formula  space group  case  method  remark  result
In  I4/mmm  -  HSE12s  -  electronic DOS in a window of about ±0.4 eV centered on the Fermi energy 0.395 states/eV per atom
tetragonal TlHfSc₂  P4/mmm, No. 123  -  r²SCAN  -  volume 23.1 Å³/atom
monoclinic RhIrGe₂  P2₁/c, No. 14  superlattice period 2 + 2  PET-MAD-S 1.6 (machine-learned potential)  -  bulk modulus K 152 GPa
TiSnS4  I-4  1 + 1 superlattice  HSE06  -  calculated energy band gap 1.91 eV
Ni2CuAuSn8  P4/mmm  1 + 1 superlattice  LDA (VWN)  -  electronic DOS in a window of about ±0.4 eV centered on the Fermi energy 0.443 states/eV per atom
tetragonal CoRu₂MgC  P4/mmm, No. 123  -  BLYP  -  volume 13.0 Å³/atom
orthorhombic GaScYLaC  Pmmm, No. 47  superlattice period 1 + 1  HSE06  -  electronic DOS in a window of about ±0.4 eV centered on the Fermi energy 0.287 states/eV per atom
tetragonal AlInNSb  P4̄m2, No. 115  -  PBEsol  -  formation energy per atom -0.14 eV per atom
cubic Ir₃GdC  Pm3̄m, No. 221  -  PET-OMat-S (machine-learned potential)  -  formation energy per atom -0.22 eV per atom
GaTeSiAs  -  two-dimensional structure  rev-vdW-DF2  doubtful  electron affinity 4.44 eV
Sb₂SSe₂  -  two-dimensional structure, 180°-twisted bilayer, Se-on-S stacking  HSE06+D3  -  electron affinity 4.80 eV
cubic AlCoBe₄  F4̄3m, No. 216  -  RPA@r2SCAN  -  formation energy per atom -0.33 eV per atom
monoclinic Sn₄Ca₂Se₃S₃  P2/c, No. 13  superlattice period 2 + 2  PBEsol  -  bulk modulus K 57 GPa
LiYbAg2SbP  P-3m1  2 + 2 superlattice  HSE06  -  electronic DOS in a window of about ±0.4 eV centered on the Fermi energy 0.381 states/eV per atom
tetragonal PdNb₂  I4/mcm, No. 140  -  r²SCAN  -  formation energy per atom -0.08 eV per atom
Hf2Ti2Fe3Ir  P4mm  2 + 2 superlattice  PBEsol+DMFT  -  largest local d moment surviving at long times in the paramagnet 0.435 μ_B; instantaneous d-shell moment (maximum over sites) 1.719 μ_B; ratio of the quasiparticle effective mass to the band mass 1.468